Within r²SCAN, Ca₂CoO₄ (calcium cobalt oxide) (Pnma) is found to have a formation energy per atom of -2.31 eV atom⁻¹.